Calculated properties

Q: What does HSE06 (partly with r2SCAN force constants) + T-matrix and Boltzmann transport give for Br substituting for C (Br_C) in 3C-silicon carbide (space group F-43m, #216) (charge state +1, free-carrier scattering neglected, defect concentration 1 × 10²⁰ cm⁻³) (remark: the same calculation in r2SCAN missed its lab check on dopants that give free carriers; the defect's scattering is probably a little low; may not be converged in the phonon mesh; from a small supercell, whose images affect the defect strongly)?
A: The drop in κ_lat at T = 300 K is 62 % and the increase in thermal resistivity at 300 K is 3.0 m K/kW.